Within r²SCAN + T-matrix and Boltzmann transport, Ni on Mg's site in MgO in Fm-3m (neutral, 2 unpaired electrons) (remark: this method missed its lab check; leaves out scattering by the defect's spin or reorientation) is found to have a defect concentration for a 10% reduction in lattice thermal conductivity at 300 K of 5.8e+19 per cm³.